Calculated properties

Compound, Symmetry, System, Functional, Eb of one added O atom [eV], Volume occupied by a single inserted O atom [Å^3], Total magnetic moment of the cell with one extra O atom relative to the pristine cell [μ_B]
Co-Al compound Co₂Al₅, P6₃/mmc, point defect Oᵢ, r²SCAN, 2.43, 7.8, 0.00